r2SCAN, for the best-conducting or the mean polarisation predicts that monoclinic Ba₄O₄₀Ta₂₅ (P2/m) (remark: above a zero of ε1 at 0.72 eV that is too damped to count) has a lowest plasmon energy (best-conducting or mean polarization) of 13.88 eV. r2SCAN, for the best-conducting or the mean polarisation predicts that Ba5CdAl5 (P-6m2) (remark: above a zero of ε1 at 0.37 eV that is too damped to count) has a lowest plasmon energy (best-conducting or mean polarization) of 9.70 eV. r2SCAN, for the best-conducting or the mean polarisation predicts that monoclinic Ag₇Pt₅ (Pm) (remark: above a zero of ε1 at 7.00 eV that is too damped to count) has a lowest plasmon energy (best-conducting or mean polarization) of 22.61 eV. r2SCAN, for the best-conducting or the mean polarisation gives tetragonal CoFeZr₄ (I422) (remark: above a zero of ε1 at 0.76 eV that is too damped to count) a lowest plasmon energy (best-conducting or mean polarization) of 17.11 eV.